Simulation summary

Q: What does transition-state theory on rev-vdW-DF2//r2SCAN+rVV10 give for RuO4 adsorbed on dehydrated surface of amorphous SiO$_2$ bearing strained, exposed Si centers and 1.4 free OH groups per square nanometer (in-plane cell area 1.45 nm²) (remark: not checked against measurements; one patch of a glass that a learned potential made; the slab has a lower form)?
A: The Arrhenius E$_{des}$ for intact molecular desorption at 250 °C is 0.54 eV, the lg(k$_{des}$/s⁻¹), molecular desorption, T = 150 °C is 10.3, the lg(k$_{des}$/s⁻¹), molecular desorption, T = 250 °C is 11.6, the lg(k$_{des}$/s⁻¹), molecular desorption, T = 350 °C is 12.4 and the lg(k$_{des}$/s⁻¹), molecular desorption, T = 450 °C is 13.0.